Computed values

MS-PBEl run on Ru1 Ta6 V1 [I4/mmm], silver incorporated on the ruthenium sublattice, site fraction 1/4 (remark: doubtful: it includes the strain energy of another functional's geometry) finished: substitution energy E_sub = 2.3 eV